[DFT (LDA)] Co at the Σ3 (111)[1-10] symmetric tilt grain boundary (coherent twin) in fcc Rh, substituting for Rh, 1.33 solute atoms per nm²: Co solute magnetic moment = 1.59 μ_B
[DFT (r2SCAN)] Co at the Σ5 (310)[001] symmetric tilt grain boundary in fcc Ir, substituting for Ir, 1.07 solute atoms per nm² (remark: the solute's site lies off the boundary plane; the functionals differ on the solute's moment): Co solute magnetic moment = 1.94 μ_B
[DFT (LDA)] Co impurity at the Σ19 (331)/[1-10] symmetric tilt boundary of fcc Cu, substitutional at Cu site, 3.59 solute atoms/nm² (remark: the solute's site lies off the boundary plane): Co solute magnetic moment = 1.33 μ_B